Computed values

At the r²SCAN level, Rh3Sn (space group I4/mmm) (under biaxial strain of -3% in the (100) plane, other dimensions fixed) shows an avg. NN distance r_NN of 2.669 Å, a shortest Sn–neighbor distance in the first coordination shell of 2.667 Å and a first-shell Sn bond distance (max.) of 2.779 Å. According to PET-OMat-S (machine-learned potential), ScPd2CuGa2 (space group P-3m1) has a bulk modulus K of 112 GPa. At the PBEsol level, tribarium silicate (space group P-43m) shows an enthalpy of formation of -2.90 eV/atom. According to PET-MAD-S 1.6 (machine-learned potential), ordered CdS0.25Se0.25Te0.5 (space group P3m1) has a bulk modulus K of 44 GPa.